amorphous Ga-Zn oxide (Ga:Zn = 1:5), Zn atom (bonded to 4 O; 3.35 Å from the defect) at interstitial H (charge -1; as H on metal; nearest metals Zn at 1.6 Å, Ga at 1.7 Å, Ga at 3.1 Å, Zn at 3.2 Å and Zn at 3.4 Å) by HSE06 on r2SCAN geometries (remark: such values missed their lab check; a learned potential made the glass; usually not the lowest form at this charge) → zinc-67 quadrupolar coupling C_Q -23.0 MHz
amorphous GaZnO_x (Ga/Zn = 1/2), Zn atom (bonded to 4 O at 1.88 to 2.40 Å), non-defective cell, melt-quench realization 4 by r2SCAN (remark: such values missed their lab check; a learned potential made the glass) → zinc-67 quadrupolar coupling C_Q 47.6 MHz, EFG tensor asymmetry 0.73